Simulation summary

Q: What does r2SCAN meta-GGA give for the neutral point defect Ge_i in orthorhombic Sr3GeO in Imma (vs. pure elements, 30 atoms/cell)?
A: The formation enthalpy is 1.38 eV.

Task: estimate the optB88-vdW result for a neutral Ir vacancy (site 1 of 2) in Ti6Ir7Al16 in Fm-3m (29-atom cell, from the pure elements) (remark: doubtful: it includes the strain energy of another functional's geometry).
Answer: formation enthalpy 2.93 eV

Q: What does r2SCAN meta-GGA give for the neutral point defect Zr_Zn in tetragonal Zr2PdZn2 in P4/mbm (vs. pure elements, 30 atoms/cell)?
A: The formation enthalpy is 1.35 eV.

Q: What does AM05 give for the neutral point defect Ca_i in monoclinic CaLa5Au6 in C2/m (vs. pure elements, 24 atoms/cell) (remark: doubtful: it includes the strain energy of another functional's geometry)?
A: The formation enthalpy is 1.13 eV.

Task: estimate the DFT (PBEsol) result for a neutral As vacancy (site 2 of 2) in HfAs in R3m (28-atom cell, Hf-rich).
Answer: formation enthalpy 1.30 eV

Q: What does r²SCAN-L give for the neutral point defect Ti_i in trigonal Ti2S3 (dititanium trisulfide) in P-31c (40-atom supercell, Ti-rich conditions) (remark: doubtful: it includes the strain energy of another functional's geometry)?
A: The formation enthalpy is -1.11 eV.

Q: What does PET-MAD-S 1.6 (machine-learned potential) give for the neutral point defect S_Se (site 2 of 2) in monoclinic La4IrSe2S in P2/m (vs. pure elements, 32 atoms/cell)?
A: The formation enthalpy is -0.16 eV.

Task: estimate the DFT (PBEsol) result for the neutral point defect Vac_As (site 2 of 4) in orthorhombic In4GaAs4Sb in Imm2 (vs. pure elements, 30 atoms/cell).
Answer: formation enthalpy 2.39 eV

Task: estimate the TM result for a neutral Ca-on-Sn antisite in Ca2Pd4InSn in P-3m1 (32-atom cell, from the pure elements) (remark: doubtful: it includes the strain energy of another functional's geometry).
Answer: formation enthalpy 1.17 eV

Task: estimate the AM05 result for the neutral point defect Vac_Ni (next to 3 Hf, 4 Si and 1 Ti) in rhombohedral HfTiNi2Si2 in R3m (vs. pure elements, 24 atoms/cell) (remark: doubtful: it includes the strain energy of another functional's geometry).
Answer: formation enthalpy 1.77 eV

Task: estimate the PET-MAD-S 1.6 (machine-learned potential) result for a neutral Zr interstitial in Zr2Cu2Ga3 in P21/m (28-atom cell, from the pure elements).
Answer: formation enthalpy 3.37 eV

Task: estimate the r2SCAN meta-GGA result for a neutral Mg vacancy (site 2 of 7) in Mg14NiSn in Amm2 (32-atom cell, from the pure elements).
Answer: formation enthalpy 0.87 eV